First-principles data

| Formula | Space group | Case | Method | Result |
|---|---|---|---|---|
| wolframite-type indium tantalate | - | Al substituting for In, sublattice concentration 1/8 | HSE06 | substitution energy E_sub -2.90 eV |
| Cs₅AuAs₂(112̄0) | #166 | 6.1 Å thin film | HSE12 | VBM depth below vacuum 1.40 eV |